Computed values

According to one-shot HSE06 on r²SCAN+rVV10 orbitals and geometries, a slab model of the orthorhombic Pca21 ZrO₂ (111) surface (free-standing, 5 cation layers) (bulk P along [001], HCl surface density of 3 per 46 Å² on each of the two faces) (remark: this method missed its lab check; it may have no barrier to the lower form; sensitive to the arrangement of H; only metastable; the k-mesh can miss a band edge) has a bulk-based ionization potential (IP) of the positive polar face of 7.83 eV and an ionisation energy from the bulk band edge (polarisation's negative face) of 9.84 eV.